Simulation summary

HSE06 gives Tl3HoSc2Se6 [C2/m, No. 12] (remark: 4f levels left out) a calculated direct gap Eg^dir of 1.80 eV, a calculated band-gap energy (incl. SOC) of 1.18 eV and a calculated spin-orbit-corrected direct band-gap energy of 1.64 eV.

HSE06 gives Ba4Sb2O [I4mm, No. 107] a calculated direct gap Eg^dir of 1.17 eV, a calculated band-gap energy (incl. SOC) of 0.96 eV and a calculated spin-orbit-corrected direct band-gap energy of 0.96 eV.

HSE06 gives RbMnFeCl5 [C2/c, No. 15] a calculated direct gap Eg^dir of 3.59 eV.

HSE06 predicts that SrAg2F11 [I4/mcm, No. 140] has a calculated direct gap Eg^dir of 1.79 eV.

HSE06 predicts that Li7N2Cl [R-3m] has a calculated direct gap Eg^dir of 2.59 eV and a calculated band-gap energy (incl. SOC) of 2.49 eV.

HSE06 gives Mo3O4(PO4)3 [P-1] a calculated direct gap Eg^dir of 1.11 eV.

HSE06 gives SrZrGe2O7 [C2, No. 5] a calculated direct gap Eg^dir of 5.81 eV and a calculated band-gap energy (incl. SOC) of 5.81 eV.

HSE06 gives CsCdPO4 [P21, No. 4] a calculated direct gap Eg^dir of 4.74 eV and a calculated band-gap energy (incl. SOC) of 4.71 eV.